First-principles data

r2SCAN+U run on cubic perovskite KMnF3 finished: lattice parameter along the a axis = 4.197 angstrom; vs expt.: a = 4.182 Å (cubic perovskite, X-ray diffraction)